We ran DFT-r2SCAN on a Tl_Al center in Nb3Al2C in P4132 (1 in every 8 substituted) and found that its calculated energy separation between the highest filled and lowest empty states is 0.000 eV.

When an O_F center (6-fold site) in CsNa2F3 in Immm (1 in every 15 substituted) is calculated with r2SCANh, the calculated energy separation between the highest filled and lowest empty states is 3.184 eV, the cell spin magnetic moment is 1 μ_B and the largest local spin magnetic moment μ_spin is 0.904 μ_B.

We ran DFT-r2SCAN on a Co_Si center in C40 chromium disilicide in P6222 (1 in every 18 substituted) and found that its calculated energy separation between the highest filled and lowest empty states is 0.000 eV.

We ran HSEsol on a neutral Vac_Se center in Mo3VS6Se2 in P-6m2 (36-atom supercell) and found that its calculated energy separation between the highest filled and lowest empty states is 0.000 eV.